GGA-PBEsol run on beta-Sn in I41/amd, (110) surface, 4.1 Å film (remark: doubtful) finished: electronic density of states near the Fermi level (within about 0.2 eV) = 0.548 states/eV per atom
MS2 run on AlB2-type VB2 in P6/mmm, (11-20) surface, 9.0 Å film finished: electronic density of states near the Fermi level (within about 0.2 eV) = 0.430 states/eV per atom
GGA-PBEsol run on Nb2CN (11-20) in P3m1, 9.8 Å film finished: electronic density of states near the Fermi level (within about 0.2 eV) = 0.571 states/eV per atom
PBE+D3(BJ) run on Ag4Te3 (10-11) in R-3m, 7.2 Å film finished: electronic density of states near the Fermi level (within about 0.2 eV) = 0.456 states/eV per atom
LDA (VWN) run on MnRh, (110) thin film, about 8 Å thick finished: electronic density of states near the Fermi level (within about 0.2 eV) = 1.116 states/eV per atom, spin polarization near the Fermi level = 34.80 %, highest spin moment of any atom = 3.554 μB
r²SCAN run on ZrHfSi2 in P21/m, (010) surface, 3.8 Å film finished: electronic density of states near the Fermi level (within about 0.2 eV) = 0.490 states/eV per atom
PBE+D3(BJ) run on L10 MgIn (110), 14.0 Å film finished: electronic density of states near the Fermi level (within about 0.2 eV) = 0.458 states/eV per atom
GGA-PBE run on RuNi2Si6 (100) in I4/mmm, 3.9 Å film finished: electronic density of states near the Fermi level (within about 0.2 eV) = 0.474 states/eV per atom